Simulation summary

- Ac₂Cu₂O₅ [#46]: Boltzmann equation in r2SCAN+U proportion of κ_lat due to intermode phonon tunnelling at 300 K (Boltzmann transport, r²SCAN+U) 23.98 %, mean relative phonon linewidth at 300 K (r2SCAN+U) 6.4 %
- MgFeTi₄O₁₀ [#38]: Boltzmann equation in r2SCAN+U proportion of κ_lat due to intermode phonon tunnelling at 300 K (Boltzmann transport, r²SCAN+U) 9.79 %, mean phonon Γ/ω at 300 K (r2SCAN+U BTE) 2.99 %